* clean Si-Co-Si trilayer-terminated CoSi$_{2}$(111), surface Co atom (bonded to 7 Si, and to Si of the adsorbate; 0.4 Å below the adsorbate-free surface's top heavy atom) beside intact adsorbed SiH2(NMe2)2, coverage 0.91 per nm²: RPBE ΔSCF on r2SCAN+rVV10 geometries (remark: its lab check passed, but had no case like this; partly dissociated, with a bond stretched by over 18%) Co 2p3/2 CLS relative to the substrate component 0.09 eV
* bare Co(0001), surface Co atom (bonded to 9 Co, and to O and C of the adsorbate; level with the adsorbate-free surface's top heavy atom; one of 2 alike) beside reacted Mo(CO)6 (split into C5MoO5 (on Co) and CO (on Co)), coverage 1.19 per nm²: r2SCAN ΔSCF on r2SCAN+rVV10 geometries (remark: its lab check passed, but had no case like this; other products may be lower; about the mean of a spin-split line) Co 2p3/2 CLS relative to the substrate component -0.12 eV, initial-state contribution to the substrate-referenced cobalt 2p3/2 binding-energy shift -0.14 eV, final-state component of the Co 2p3/2 CLS (referenced to the substrate line) 0.02 eV